DFT results

Ni6Al2O9 (nickel aluminum oxide) (P-31m, trigonal)
functional: DFT-HSE06
largest atomic moment: 1.67 μB
magnetisation: 0.00 T
lead of parallel spins over the best other order: -58 meV per magnetic atom